## step in which adsorbed Ru(CH3)Cl(CO)3 and adsorbed H react to give adsorbed RuCl(CO)3 and adsorbed CH4 on Al/Ru-terminated RuAl(110)
optB88-vdW//rev-vdW-DF2 results
remark: the same calculation in rev-vdW-DF2 missed its lab check; a much lower path may exist
activation barrier from the separately adsorbed reactants: 1.70 eV

## anatase TiO2 in I41/amd, Co on Ti's site, charge +2, spin 3/2, about C1 symmetry, nucleus: O with 1 Co at 1.78 Å and 2 Ti at 2.20 to 2.38 Å, 1.78 Å from the atom with the most spin
r2SCAN on HSE06 geometries results
remark: a lower, rearranged state exists
quadrupole coupling eQVzz/h of ¹⁷O: -7.41 MHz
net spin on the atom (in its Voronoi cell): 0.763 electrons

## BF3* → BF2* + F* on Pt(111)
rev-vdW-DF2 results
F-B distance in the transition state (breaking bond): 4.06 Å
magnitude of the transition state's imaginary frequency (rigid slab): 59 cm-1
net Bader charge on the adsorbate in the transition state: -0.40 e
zero-point correction to the forward barrier: -0.07 eV

## clean m-HfO2(001), Si atom (bonded to 3 Cl and Si, and to 2 O of the surface) of intact adsorbed Si2Cl6, adsorption density 0.95 nm⁻²
PBEsol ΔSCF on r2SCAN+rVV10 geometries results
remark: its lab check passed, but had no case like this; the surface is metastable, as it has a lower form; at best metastable, as a reacted form is lower
core-level Si 2p3/2 binding energy (from the vacuum level of the adsorbate-free surface, calibrated to one measured line): 107.55 eV

## Si0.5Ge0.5(100)-(2×1), with one H on each dimer atom, etch step (*GeH)(*Si)2SiH + Cl2(g) → (*Si)2SiHCl + *GeHCl (Cl2 breaking the Si-Ge dimer bond), at the Si that starts bonded to H at 1.49, Si at 2.35, Si at 2.36 and Ge at 2.46 Å, whose 2.46 Å bond breaks, 1.22 nm² cell
transition-state theory on RPBE//r2SCAN+rVV10 results
remark: r2SCAN+rVV10 missed its lab check on barriers; a lower path may exist; for an etchant aimed at that atom, though a free one may go elsewhere; one random arrangement of the alloy
log10 of the rate of crossing the barrier in s⁻¹ (from the gas at 1 Torr, per free site, 25 °C): -5.8
log10 of the rate of crossing the barrier in s⁻¹ (from the gas at 1 Torr, per free site, 250 °C): -2.0
log10 of the rate of crossing the barrier in s⁻¹ (from the gas at 1 Torr, per free site, 600 °C): 0.2

## Si, defect pair of zinc at a substitutional site and interstitial hydrogen, ground-state structure at each charge state q
DD-r2SCAN results
lowest principal value of the elastic dipole (positive if it expands the crystal) (charge 0): 0.2 eV
middle principal value of the elastic dipole (positive if it expands the crystal) (charge 0): 8.7 eV
highest principal value of the elastic dipole (positive if it expands the crystal) (charge 0): 9.5 eV

## H_i in a-In-Si-Zn-O (In:Si:Zn = 3:1:2), S1 (145-atom structural model)
HSE06 (relaxed in HSE06) results
remark: a learned potential made the glass; the activation energy is too high, to judge by measurements on In-Ga-Zn oxides
long-range migration barrier from the deepest site (charge +1): 1.28 eV

## bare Ir(111), ordered monolayer of the carboxylic acid C12H24O3 (R-COOH → RCOO* + ½ H2, R = 11-hydroxyundecyl), 5.24 molecules per nm², 1 per cell
r2SCAN+rVV10 on rev-vdW-DF2 geometries results
remark: not checked against measurements
work function of the uncoated surface: 5.64 eV

## Mg1 Se8 Zn7 in F-43m, #216, rhenium dopant on a zinc site, alloy with ordered site occupancy, 4b crystallographic site with 4 adjacent selenium atoms, 2.47 Å away on average
DD-RSH-CAM results
distance from the Re atom to its nearest neighbour, Se (charge 0): 2.58 Å
displacement of the Re atom from the lattice site (charge 0): 0.01 Å

## polar orthorhombic (Pca21) HfO2 with N on 3.12% of the anion sites and H on 3.12% of the anion sites, stress-free, Hf32O60N2H2 cell, single domain, axis 1 the long one and 3 along the polarization as counted from fluorite
LDA results
remark: not checked against measurements
piezoelectric constant d33: -1.7 pm/V
piezoelectric constant d31: -1.4 pm/V
piezoelectric constant d32: -1.9 pm/V
piezoelectric constant d15: -1.6 pm/V
piezoelectric constant d24: 6.9 pm/V
piezoelectric constant d33,f of a clamped film (along c): -2.82 pm/V

## amorphous ternary oxide containing indium and gallium in a mole ratio of 2 to 1, In atom (bonded to 6 O at 2.09 to 2.65 Å), quenched sample no. 3, free of defects
r2SCAN with semicore states results
remark: such values missed their lab check, which had only other elements; a learned potential made the glass
quadrupole coupling C_Q of ¹¹⁵In: -185 MHz

## alpha-quartz SiO2 in P3221, #154, defect pair of a carbon dopant on an oxygen site and interstitial sodium, charge 0, spin 1/2, about C1 symmetry, nucleus: Si with 3 O at 1.61 to 1.62 Å and 1 C at 1.82 Å, 1.82 Å from the atom with the most spin
HSE06 results
net spin on the atom (in its Voronoi cell): 0.014 electrons
net s spin on the atom (in its PAW sphere): -0.005 electrons
net p spin on the atom (in its PAW sphere): -0.005 electrons
net d spin on the atom (in its PAW sphere): 0.007 electrons

## TiAl3 in I4/mmm, Ir migration by the vacancy mechanism, starting from Ir on Al's site and a vacancy of Al, whose lowest pair has Ir moved to Ti's site, rich limits set by the pure elements or spontaneous vacancies, ignoring other compounds
r2SCAN results
remark: this method missed its lab check; diffusion in real samples may be far faster
activation energy of diffusion with equilibrium vacancies (Ti-rich): 3.10 eV
activation energy of diffusion with equilibrium vacancies (Al-rich): 3.68 eV

## sulfur incorporated at one Sc lattice site 2.6 Å beneath the ScSi(010) surface (Sc-terminated), lattice constants c < a < b, S shifts off the site in the relaxed structure
rev-vdW-DF2 results
remark: this method missed its lab check on pure metals; run without spin, though it may be magnetic
substitution energy (S taken from gaseous H2S minus H2, Sc returned to solid Sc): 2.14 eV
segregation energy (from the like site 4.8 Å deep, negative if this site is favored): -0.05 eV

## surface reaction between Zn(C2H5)2* and WOF4* giving Zn(C2H5)2F* and WOF3* on tungsten (110)
harmonic transition-state theory on rev-vdW-DF2 results
remark: this method missed its lab check on barriers; only an estimate, as no saddle converged; further bonds break past the saddle
log10 of the forward rate constant in s⁻¹ (200 °C, per site at unit coverages): -10.6
log10 of the forward rate constant in s⁻¹ (300 °C, per site at unit coverages): -6.5
log10 of the forward rate constant in s⁻¹ (400 °C, per site at unit coverages): -3.5

## Co in Fm-3m, #225, solute Si on the (111) surface, (332) vicinal, no reconstruction, step B (close-packed, triangular microfacet), 11.3 Å terraces, 1 Si/7.3 Å of step, vs. first-layer Si_Co at mid-terrace
PBEsol results
remark: not checked against measurements
site energy (in place of a step-edge Co atom): -0.10 eV
site energy (in place of a top-layer Co atom at the step's foot): 0.45 eV
site energy (attached to the step as an adatom, with the extra Co atom at the bulk's energy): 0.49 eV
site energy (as an adatom on the terrace, with the extra Co atom at the bulk's energy): 1.43 eV

## amorphous Ga-Zn oxide (Ga:Zn = 1:2), Zn atom (with a share of the trapped electrons; neighbours O at 1.98, 2.01 and 2.09 Å; nearest metal Ga at 2.46 Å; 1.54 Å from the defect) at an O vacancy (charge 0; the missing O was bonded to 1 Ga and 2 Zn; nearest metals Ga at 1.5 Å, Zn at 1.5 Å, Zn at 1.9 Å, Ga at 3.0 Å and Zn at 3.3 Å)
HSE06 ΔSCF on r2SCAN geometries results
remark: not checked against measurements; a learned potential made the glass
core-level Zn 2p binding-energy shift (relative to its element's mean in the defect-free film): -0.15 eV

## bixbyite In2O3 in Ia-3, #206, defect pair of a hafnium dopant on an indium site and an oxygen self-interstitial, charge 0, spin 1/2, on the In site with 6 O at a mean 2.19 Å, about C1 symmetry, nucleus: In with 6 O at 2.13 to 2.27 Å, 3.11 Å from the atom with the most spin
HSE06 results
remark: this charge is never the stable one; the isotropic part lacks core polarization
isotropic ¹¹⁵In hyperfine coupling a: -46.7 MHz
axial ¹¹⁵In hyperfine coupling b (A∥ = a + 2b): -1.30 MHz

## amorphous In-Ga-Zn-O (In:Ga:Zn = 5:1:6), In atom (bonded to 6 O; to 5 O without the defect; 2.56 Å from the defect) at interstitial H (charge +1; as a hydroxyl; nearest metals In at 2.6 Å, In at 2.6 Å, Zn at 2.7 Å, Zn at 2.7 Å and In at 3.0 Å)
LAK on r2SCAN geometries results
remark: such values missed their lab check, which had only other elements; a learned potential made the glass
quadrupole coupling C_Q of ¹¹⁵In: 301 MHz

## Al1 Ni1 in Pm-3m, #221, randomly placed Ti atoms on Al sites, 24% of Al sites, equivalent to 11.8 per 100 total lattice sites, no thermal vibrations, isotropic average
r2SCAN + Kubo-Greenwood on PBEsol geometries results
residual resistivity: 70.6 μΩ cm
residual resistivity per defect concentration: 6.0 μΩ cm per % of sites

## the gas-phase reaction CH2CHNCCH2 → CH2CNH + C2H2
transition-state theory on ωB97M-V//PBE0-D3(BJ) with Lindemann falloff results
remark: this method missed its lab check on main-group rates
log10 of the rate constant in s⁻¹ (300 °C, in 100 Pa of N2): -19.0

## Ga1 P1, defect pair of a vacancy on the gallium sublattice and interstitial hydrogen, charge state 0, S = 1, approximately C_3v symmetry
HSE06 results
remark: such values missed their lab check; not corrected for spin contamination
zero-field splitting D (spin-spin part only): 707 MHz
size of the zero-field splitting E (spin-spin part only): 0.00 MHz

## initially unpassivated rhodium (111) surface with bromine adsorbed to an areal density of 12.1 atoms/nm², reaction Br(g) → Br(surface), 0.75 nm² surface cell
rev-vdW-DF2//r2SCAN+rVV10 results
remark: r2SCAN+rVV10 missed its lab check; a rebuilt layer, which a real surface needn't reach; r2SCAN+rVV10's magnetism here may be an artefact
mean reaction energy (from zero up to this coverage): -2.46 eV

## Mo in Im-3m, #229, cleavage through a sheet of Au on Mo sites in the (100) plane, Au areal density 2.52 nm⁻², i.e. 1 per 4 in-plane primitive cells, uncharged cell, interlayer spacing 1.58 Å at the cut
r2SCAN results
remark: r2SCAN probably overstates the clean faces' magnetism
rigid separation energy (rigidly separated, far apart): 6.407 J/m²